At the PBEsol level, the (11-20) facet of Sc4CdPb (space group P-6m2, no. 187) (5.0-Å-thick slab) shows a work function of 3.58 eV.
According to PBE, PtPd2NiSi2 (space group P-4m2) has a density of states within about 0.4 eV of the Fermi level of 0.418 states/eV per atom.
At the PBE level, the point defect Ga_Pt in C15 SrPt2 (1 of 16 replaced) shows a substitution energy of 0.02 eV.
According to HSE06@PBE, the (110) facet of CdTe (7.0-Å-thick slab) has an electron affinity of 3.58 eV. In the lab, CdTe (zinc blende, F-43m) shows an electron affinity of 4.3 eV.